Simulation summary

sodalite-type tetracalcium trialuminate, Fe substitutional on Al, 1 in every 12 substituted by r²SCAN (remark: doubtful: two programs disagree under PBEsol) => substitutional energy 4.55 eV
BaHfAsPO8 (Cm) by LAK (remark: doubtful) => directional harmonic mean hole mass ⟨1/mh*⟩⁻¹ 3.969 mₑ
Y2Pd2Ga (P4/mbm), neutral Pd-on-Ga antisite, 30-atom cell, from the pure elements by GGA-PBEsol => E_f -0.03 eV
YZn2Ge2 (0 0 1) surface (Cmcm), thickness t = 7.9 Å by PET-OMat-S (machine-learned potential) => specific surface energy 0.88 J m-2
ordered LaTa2Si1.5Ge0.5C (I4mm) by r²SCAN => electronic DOS in a window of about ±0.4 eV centered on the Fermi energy 0.503 states/eV per atom, E_mix (ref. LaTa2Si2C and LaTa2Ge2C, both P4/mmm) -1.275 meV atom⁻¹
SrCaAgBi (F-43m), neutral Bi-on-Ca antisite defect, cell size N_atoms = 32 by GGA-PBEsol (remark: doubtful: the moment doesn't fit the electron count, so bands are partly filled on this k-mesh) => theoretical electronic gap between occupied and empty levels 0.000 eV
WSnS4 (Cm), Nb substitutional on W, 1 in every 6 substituted by r2SCAN+rVV10 => electronic DOS in a window of about ±0.4 eV centered on the Fermi energy 0.309 states/eV per atom
CaZn2P2 (P-3m1), Se substitutional on P, 1 in every 12 substituted by r²SCAN => a 4.063 Å, c 6.769 Å, average distance from the dopant site to its 4 nearest neighbors 2.667 Å, volume change per atom 1.668 %
SrScPd2Al (1 0 0) surface (I-4m2), thickness t = 4.3 Å by GGA-PBEsol => workfunction 3.08 eV
Ta8Nb5 (P-1) by r²SCAN => theoretical electronic band gap 0.00 eV
LaIr2B2C (1 0 0) surface (I4/mmm), thickness t = 9.6 Å by HSE => theoretical electronic band gap 0.00 eV
ordered Mg3PdAl0.5Ga0.5 (Pmm2) by rev-vdW-DF2 (remark: doubtful: it includes the strain energy of another functional's geometry) => E_mix (ref. Mg3PdGa and Mg3PdAl, both Pmmn) 0.342 meV atom⁻¹
Fe2Co3Pt2Ni (C2), Li substitutional on Ni, 1 in every 4 substituted by HSE12s (remark: doubtful: the cells may be in different spin or electronic states, so their differences needn't come from the stated change) => electronic DOS in a window of about ±0.4 eV centered on the Fermi energy 0.284 states/eV per atom, spin polarisation near the Fermi level -26.96 %, total spin moment per cell 57.02 Bohr magnetons, maximum spin magnetic moment on a single atom 3.538 Bohr magnetons
Na3LuCl6 (R-3), neutral Lu-on-Na antisite defect (site 1 of 2), cell size N_atoms = 30 by r²SCAN (remark: doubtful: two programs disagree under PBEsol) => maximum spin magnetic moment on a single atom 0.653 Bohr magnetons
SrNi2Si (Pmmn) by GGA-PBEsol => lowest ω_opt(Γ) (< 0 if imaginary) 71.57 1/cm
K6AsBi (11-20) surface (P-6m2), thickness t = 5.9 Å by GGA-PBEsol => conduction band minimum below the vacuum level 1.98 eV